- CaO in Fm-3m, no. 225, in shear on (111) along [11-2], other stresses relaxed: r²SCAN (remark: past the first instability in r2SCAN) d(Ca–O) of the most stretched bond at shear strain γ = 42% 2.807 angstrom, d(Ca–O) of the most stretched bond at shear strain γ = 45.5% 2.856 angstrom, d(Ca–O) of the most stretched bond at shear strain γ = 49% 2.906 angstrom, d(Ca–O) of the most stretched bond at shear strain γ = 52.5% 2.958 angstrom